We ran DFT-r2SCAN on Yb$_2$GdIn$_3$ (space group P-3m1) and found that its enthalpy of formation is -0.64 eV/atom.
We ran DFT (LDA) on Mg6InGa5 (space group C2/m) and found that its theoretical VBM–CBM gap is 0.00 eV.
When the (110) surface of NiAg8 (space group I4/mmm) (18.0 Å film) is calculated with DFT-HSE06, the workfunction is 4.19 eV.
When a (1 0 0)-oriented Ni$_2$CuAl surface (space group I4/mmm) (film thickness 5.6 Å) is calculated with mBEEF (remark: doubtful: it includes the strain energy of another functional's geometry), the γ$_{surf}$ is 2.09 J/m².